Computed values

amorphous SiO₂ surface with OH at an areal density of 4.1 nm⁻², C atom (in C7H6O; bonded to H and 2 C; one of 5 alike) of reacted benzaldehyde (inserted into a surface Si-O bond), surface coverage 0.69 nm⁻² / r2SCAN on r2SCAN+rVV10 geometries (remark: one small patch, and a learned potential made the glass; the surface is metastable, as it has a lower form; other products may be lower) / Bader effective charge of carbon in the ground state 0.04 e / QTAIM charge of C in the presence of the core hole, including the hole's charge -1.22 e / adsorbate Bader electron gain in the core-hole state (overstates charge transfer) 0.11 / full span of initial-state C 1s XPS shifts within the set of like atoms (highest − lowest) 0.13 eV